1. TiMoCu (space group P4/nmm): EAM (force field) Voigt–Reuss–Hill shear modulus 67.00 GPa, Hill-averaged Young's modulus 173.4 GPa, elastic constant C11 213.3 GPa, elastic constant C12 112.7 GPa, elastic constant C13 107.9 GPa, elastic constant C33 185.6 GPa
2. Y-Cr-Fe-In compound Y2CrFeIn (space group Pmmm, no. 47), (1,1) superlattice: PBEsol incompressibility 85 GPa
3. CoAu2Ni2 (space group I4mm): PBEsol mean atomic volume 13.1 Å^3/atom
4. As2Ga3In3P4 (space group C222, no. 21), (1,1) superlattice: r2SCAN0 theoretical E_gap 2.11 eV
5. ordered TiFe2Al0.5Ga0.5 (space group P4/mmm, no. 123), (1,1) superlattice: PET-OMat-S (machine-learned potential) Voigt–Reuss–Hill shear modulus 88.14 GPa, Hill-averaged Young's modulus 220.9 GPa, elastic constant C11 273.3 GPa, elastic constant C12 60.83 GPa, elastic constant C13 98.72 GPa, elastic constant C33 284.2 GPa
6. aluminum niobium vanadium oxide Al2NbVO8 (space group Pmma, no. 51), (2,2) superlattice: PBEsol (remark: doubtful) CBM effective mass 3.78 m0
7. niobium molybdenum boride NbMoB4 (space group P6/mmm, no. 191), (2,2) superlattice: PBEsol mean atomic volume 8.8 Å^3/atom
8. ordered Sr0.5Ca0.5GeN (space group P4mm, no. 99), (1,1) superlattice: optB88-vdW enthalpy of formation -0.77 eV/atom